We ran r²SCAN+U+rVV10 on InCrBr<sub>3</sub> (P2<sub>1</sub>/c) and found that its theoretical band gap is 1.40 eV.